Calculated properties

DFT (PBEsol) gives trigonal scandium iron telluride Sc5FeTe6 [P-31m, No. 162] a density of states within about 0.4 eV of the Fermi level of 0.779 states/eV per atom, a spin polarisation near the Fermi level of -24.27 % and a largest spin moment on one atom of 2.683 μB.